First-principles data

[r2SCAN molecular dynamics] a-Si₃N₄ with F and NH after structural rearrangement, one impact of a neutral 25 eV Ar atom, incident along the normal, aimed at a point 0.1 Å from the middle of the widest gap between the top atoms, on a line that passes 0.24 Å from H 1.7 Å below the top and 0.37 Å from N 2.5 Å below the top, slab at 0 K, depths below the host's highest atom, negative above it (remark: the total energy wasn't well conserved; one trajectory, not a mean; a learned potential made the glass): kinetic energy of the slab (at 41.4 fs) = 7.88 eV, kinetic energy of the slab (at 57.8 fs) = 5.57 eV, kinetic energy of the slab (at 97.6 fs) = 9.88 eV, kinetic energy of the slab (at 144.1 fs) = 8.19 eV, kinetic energy of the slab (at 184.5 fs) = 8.28 eV, kinetic energy of the slab (at 224 fs) = 6.92 eV